Computed values

SrLa2Ru [R3m] by r2SCAN → site moments (Ru) 0.03 μB
Li3Pu3VS8 [R-3m] by r2SCAN → site moments (Pu) 4.51 μB, site moments (V) 1.77 μB
SrNiCr2O8 [R-3] by r²SCAN+U → site moments (Ni) 1.68 μB, site moments (Cr) 0.04 μB
Tl3Cu2PdF9 [P-3m1] by r2SCAN → site moments (Cu) 0.67 μB, site moments (Pd) -1.24 μB
Rb3Na2PuF9 [P-3m1] by r²SCAN+U → site moments (Pu) 3.50 μB
K3Pu2Cl8 [Cmmm] by r²SCAN+rVV10 → site moments (Pu) 5.18 μB
Rb2MnU3O11 [R-3c] by r²SCAN+U → site moments (Mn) 4.28 μB, site moments (U) 0.05 μB
Ba2SrZn2Ga2 [R-3m] by r²SCAN+rVV10 → site moments (Ga) -0.05 μB
CoPd4Pt4 [I4/mmm] by r2SCAN → site moments (Co) 2.34 μB, site moments (Pd) 0.37 μB, site moments (Pt) 0.43 μB
NaTlV2Cl8 [R-3] by r²SCAN+U+rVV10 → site moments (V) 1.65 μB
CsCo2PdCl8 [R-3] by r²SCAN+U+rVV10 → site moments (Co) 2.53 μB, site moments (Pd) -0.52 μB
MgFe2Pd9 [P4/mmm] by r2SCAN → site moments (Fe) 3.53 μB
FeCo3 [Immm] by r2SCAN → site moments (Fe) 3.00 μB
CaFeV(P2O7)2 [P1] by r²SCAN+U → site moments (Fe) 3.40 μB, site moments (V) 0.81 μB
VMo3Cr4 [Pmmm] by r2SCAN → site moments (V) -1.16 μB
KMnVBr6 [C2/c] by r²SCAN+U+rVV10 → site moments (Mn) 4.55 μB, site moments (V) 1.86 μB
Ti6NbZn [P4/mmm] by r2SCAN → site moments (Nb) -0.46 μB
Na3Cd2HfO6 [C2/m] by r2SCAN → site moments (Cd) 0.05 μB
NaSr3PtO6 [R-3c] by r2SCAN → site moments (Pt) 0.32 μB, site moments (O) 0.09 μB
Ce3CCl5 [C2/c] by r²SCAN+U → site moments (C) -0.04 μB
NaTl3Tc2O8 [C2/m] by r2SCAN → site moments (Tc) 0.40 μB
Ba2PuPoO6 [C2/m] by r2SCAN → site moments (Pu) 3.57 μB
MoMnFe4 [F-43m] by r2SCAN → site moments (Mo) -1.08 μB, site moments (Mn) 3.65 μB, site moments (Fe) 2.55 μB
Zr3FeRh2 [P4/mmm] by r2SCAN → site moments (Fe) 1.91 μB, site moments (Rh) 0.10 μB
TiCoPd2 [P4/mmm] by r2SCAN → site moments (Ti) -0.56 μB, site moments (Co) 1.57 μB, site moments (Pd) 0.06 μB
Cr3GaC [Pm-3m] by r2SCAN → site moments (Cr) 2.11 μB, site moments (Ga) -0.22 μB, site moments (C) -0.24 μB
MgMn3Ru3As4 [P-6m2] by r2SCAN → site moments (Mn) 3.52 μB, site moments (Ru) -0.14 μB
Ti3Co4Al [P4/mmm] by r2SCAN → site moments (Co) 1.21 μB
KNaVSe3 [C2/c] by r²SCAN+rVV10 → site moments (V) 1.08 μB
Hf2Mn3Ge4 [Fmmm] by r2SCAN → site moments (Hf) -0.24 μB, site moments (Ge) -0.04 μB
YAl [Cmcm] by r2SCAN → site moments (Y) 0.11 μB
Ba2MgRuO6 [Fm-3m] by r2SCAN → site moments (Ru) 1.06 μB, site moments (O) 0.08 μB